Q: What does HSE06 ΔSCF on r2SCAN+rVV10 geometries give for a Si atom (bonded to 4 O) of intact adsorbed Si(OEt)4 on pristine (0001) facet of α-phase Al2O3 (coverage 0.73 per nm²) (remark: not checked against measurements)?
A: The core-level Si 2p3/2 binding-energy shift (relative to Si bonded to 4 O in gaseous Si(OEt)4) is 0.85 eV.

Task: estimate the r2SCAN ΔSCF on r2SCAN+rVV10 geometries result for a Si atom (in C4H12NSi; bonded to 2 H and N, and to O of the surface) of the adsorbed product of the step O-H* + SiH2(NEt2)2 → O-SiH2(NEt2)* + HNEt2 on α-cristobalite SiO2(101) with 4.9 single silanols per nm² (coverage 0.61 per nm²) (remark: not checked against measurements; the product may have lower forms).
Answer: core-level Si 2p3/2 binding-energy shift (relative to Si bonded to 2 H and 2 N in gaseous SiH2(NEt2)2) 1.31 eV, initial-state part of the Si 2p3/2 shift (relative to Si bonded to 2 H and 2 N in gaseous SiH2(NEt2)2) 1.64 eV and final-state (screening) part of the Si 2p3/2 shift (relative to Si bonded to 2 H and 2 N in gaseous SiH2(NEt2)2) -0.33 eV